Calculated properties

Crystal	Symmetry	System	Theory	Remark	Result
CsRbTe2	Pmc21	-1% biaxial strain in the (001) plane	hybrid DFT (HSE06)	-	calculated minimum vertical band gap 1.797 eV
NiAgO2	#10	-	DFT (r2SCAN)	-	DOS near EF (about ±0.4 eV) 0.323 states/eV per atom; frequency of the highest optical mode at Γ in the computed cell 661.8 1/cm
Ir2InPb	#123	on the lattice of Ir2InGa	MS2	doubtful	average electron speed at the Fermi level 7.639 10⁵ m/s
Sr2AuP	#225	-	LDA (VWN)	-	mh* (harmonic average over directions) 0.167 m0
Hg2AsI2	P-1	at 6 GPa	PET-MAD-S 1.6+D3(BJ) (machine-learned potential)	without LO-TO splitting	ω_max(Γ) 264 1/cm
Ga3SnCN3	Pm	-	DFT (PBEsol)	-	mh* (harmonic average over directions) 0.340 m0; G_Hill 96.59 GPa; Hill-averaged Young's modulus 242.9 GPa; νH 0.257; HV (empirical estimate) 14.59 GPa
Zr2Ir3Al2	#166	-	optB88-vdW	doubtful: it includes the strain energy of another functional's geometry	ΔEf -0.87 eV/atom
CO2	#15	-	r²SCAN+D3(BJ)	-	lowest Γ-point phonon frequency excluding acoustic modes (imaginary reported as negative) -39.51 1/cm
NbZrCN	#160	-	r²SCAN+rVV10	-	V/N 11.7 Å³/atom
ZnGa2SnAs4	#121	-	DFT (LDA)	-	V/N 23.3 Å³/atom
RbMgSbCl6	P312	-	DFT (PBEsol)	-	mh* (harmonic average over directions) 4.059 m0
SrZrSeO6	#149	-	MACE-MPA-0 (machine-learned potential)	without LO-TO splitting	ω_max(Γ) 632 1/cm
CuSi2P3	Imm2	at 6 GPa	DFT (PBEsol)	-	lowest Γ-point phonon frequency excluding acoustic modes (imaginary reported as negative) 68.01 1/cm; direction-averaged lattice contribution to the thermal conductivity at 300 K 25.37 W/(m K); lattice thermal conductivity (κxx + κyy + κzz)/3 at 300 K with one isotope per element 25.80 W/(m K)
BeIn2SiN4	I-42m	-	DFT (r2SCAN)	-	electron effective mass m* 0.22 m0
YPdSn	#189	-	SevenNet-l3i5 (machine-learned potential)	-	lowest Γ-point phonon frequency excluding acoustic modes (imaginary reported as negative) 64.64 1/cm
ScRu2RhB2	Cmmm	-	DFT (r2SCAN)	-	DOS near EF (about ±0.2 eV) 0.536 states/eV per atom; ħω_p (directional average) 4.341 eV; ρ × λ (directional average) 11.98 10⁻¹⁶ Ω m²
ordered Hf0.5Ti0.5N	#164	-	LAK	-	ΔEf -1.71 eV/atom
VW	#129	-	DFT (PBEsol)	-	DOS near EF (about ±0.2 eV) 0.827 states/eV per atom; average electron speed at the Fermi level 5.249 10⁵ m/s; ħω_p (directional average) 7.327 eV; ħω_p,ab 7.328 eV; intraband plasma energy for polarisation parallel to the c axis 7.324 eV; ρ × λ (directional average) 6.193 10⁻¹⁶ Ω m²
MgCaTe2	#123	-	HISS	-	lowest Γ-point phonon frequency excluding acoustic modes (imaginary reported as negative) 46.83 1/cm
Ru2Si3	#164	-	hybrid DFT (HSE06)	-	ΔEf -0.49 eV/atom
AgMgBi	#12	-	DFT (PBEsol)	-	DOS near EF (about ±0.2 eV) 0.180 states/eV per atom; G_Hill 15.54 GPa; Hill-averaged Young's modulus 42.15 GPa; νH 0.356; polycrystalline P-wave velocity 2.962 km s⁻¹; transverse acoustic velocity vT in polycrystalline form 1.399 km s⁻¹
Fr2CdH4	#139	-	r²SCAN+SOC	-	V/N 21.4 Å³/atom
Mn3Pt	#221	-	DFT (r2SCAN)	doubtful	V/N 15.2 Å³/atom
FeIr2Rh	#119	at 4 GPa	WC	-	DOS near EF (about ±0.2 eV) 1.069 states/eV per atom; average electron speed at the Fermi level 3.530 10⁵ m/s; spin polarization P close to the Fermi level 5.24 %; largest on-site spin moment 2.574 μ_B
Al3P2As	#115	at 3 GPa	DFT (r2SCAN)	-	V/N 20.6 Å³/atom
SrCu2O2	#141	-	rigid-ion Morse (force field)	doubtful: it relaxed to a cell whose proportions differ from the given one's by over 8%	V/N 13.7 Å³/atom
K2TiH6	P-62m	-	DFT (r2SCAN)	-	static relative permittivity 8.9
Mg2TaPt3	P4/mmm	-	DFT (PBEsol)	-	basal-plane resistivity scaling figure of merit (ρ0λ) 11.58 10⁻¹⁶ Ω m²; ρ × λ parallel to the c axis 9.700 10⁻¹⁶ Ω m²; νH 0.279; polycrystalline P-wave velocity 4.353 km s⁻¹; transverse acoustic velocity vT in polycrystalline form 2.409 km s⁻¹; Debye temperature from elastic constants 320.1 K
MoGe	#129	-	DFT (r2SCAN)	-	DOS near EF (about ±0.2 eV) 0.281 states/eV per atom; average electron speed at the Fermi level 4.471 10⁵ m/s; ħω_p (directional average) 3.377 eV; ħω_p,ab 3.567 eV; ρ × λ (directional average) 24.11 10⁻¹⁶ Ω m²; basal-plane resistivity scaling figure of merit (ρ0λ) 21.64 10⁻¹⁶ Ω m²
AgAlO2	#33	+4.5% uniaxial strain along [001], other dimensions held	SCAN0	-	calculated minimum vertical band gap 3.501 eV
In3AlAs4	P-4m2	-	B1WC	-	calculated minimum vertical band gap 0.931 eV
ZrSe	#129	-	GFN1-xTB (tight binding)	doubtful: it relaxed to a cell whose proportions differ from the given one's by over 8%	V/N 22.3 Å³/atom